hydroxylated m-HfO2 (-111) bearing 2.3 on-top and 2.3 bridge-bonded OH/nm², after replacement of OH by Cl at 3.1/nm², one impact of a neutral 50 eV Ar atom, perpendicular incidence, aimed 0.1 Å off the highest Hf atom, path 1.87 Å from O (at the top) and 0.10 Å from Hf (1.0 Å below the top), substrate at 0 K, at maximum force on the projectile by r²SCAN+rVV10 on r²SCAN geometries (remark: not checked against measurements; the pseudopotentials make the closest collision's repulsion too high; one trajectory, not a mean) -> PE vs. resting slab + distant projectile 40.36 eV